With r2SCAN, we obtain for monoclinic GdOHS in P21/m, #11 an average Bader volume per Gd atom of 15.8 Å^3, an average Bader volume per O atom of 15.0 Å^3, an average Bader volume per H atom of 2.7 Å^3 and an average Bader volume per S atom of 30.9 Å^3. Calculations on monoclinic UCa2Tl3Te6 in C2/m, #12 with r²SCAN+rVV10 yield an average Bader volume per Tl atom of 32.0 Å^3, an average Bader volume per Ca atom of 14.9 Å^3, an average Bader volume per U atom of 22.1 Å^3 and an average Bader volume per Te atom of 44.5 Å^3. Calculations on monoclinic NiH4I2O10·6H2O in P21/c, #14 with r²SCAN+rVV10 yield an average Bader volume per Ni atom of 8.9 Å^3, an average Bader volume per H atom of 1.7 Å^3, an average Bader volume per I atom of 8.7 Å^3 and an average Bader volume per O atom of 15.7 Å^3. Calculations on orthorhombic RuCoW in Ima2, #46 with r2SCAN yield an average Bader volume per W atom of 14.0 Å^3, an average Bader volume per Co atom of 10.6 Å^3 and an average Bader volume per Ru atom of 15.2 Å^3.